Simulation summary

According to r2SCAN meta-GGA, ordered TiPtGe0.5Si0.5 (P-4m2) ((001) in-plane biaxial strain of +1.5%) has a strain energy of 5.039 meV per atom and a mean in-plane stress σ∥ (positive = tensile) of 3.125 GPa. At the r2SCAN meta-GGA level, HfIr2NiSi4 (Pm) shows a ρ_calc of 10.15 g cm⁻³, a mean nearest-neighbour distance of 2.383 Å, a lattice parameter along the a axis of 5.502 Å, a lattice parameter b of 3.660 Å, a cell length c of 5.961 Å and a β (conventional cell) of 90.71 degrees. According to HSE06@PBE, rock-salt BaTe (Fm-3m) has a theoretical smallest valence-to-conduction band gap at the same k-point of 2.533 eV. According to rSCAN, tulameenite (FePt2Cu) (remark: not the ground state) has an electronic DOS in a window of about ±0.2 eV centered on the Fermi energy of 0.626 states/eV per atom, an average band velocity magnitude at EF of 4.159 10⁵ m/s, a DOS spin polarization near EF of -56.29 % and a max. atomic spin moment ms of 3.395 μ_B. According to PET-MAD-S 1.6 (machine-learned potential), ordered Sn0.5Ge0.25Si0.25 (C222) has a bulk modulus K of 64 GPa. At the AM05 level, BaSr2Zr3O9 (P-3m1) shows a volume of 14.3 Å³ per atom. At the WC level, Cd2SSe (P3m1) (+1% uniaxial strain along [0001]) shows a theoretical smallest valence-to-conduction band gap at the same k-point of 0.486 eV. According to WC, FePdNi2 (R3m) has a total magnetic moment per atom of 1.09 μ_B/atom. At the WC level, a free-standing 2D crystal of Sc2BiSbSe4Te2 shows a harmonic average of the effective mass of holes over crystal directions of 0.397 mₑ. At the GGA-PBE level, LiBeAs (P4/nmm) (-2% uniaxial strain along [100]) shows a harmonic average of the effective mass of holes over crystal directions of 0.285 mₑ. At the SevenNet-0 (machine-learned potential) level, ordered MnS0.5Se0.5 (R-3m) ((0001) in-plane biaxial strain of +3%) (remark: without LO-TO splitting) shows an ω_max(Γ) of 228 cm⁻¹. According to PBE+D3(BJ), ordered Hf0.5Ti0.5S2 (P2/m) (under an applied pressure of 2 GPa) has a volume of 18.9 Å³ per atom.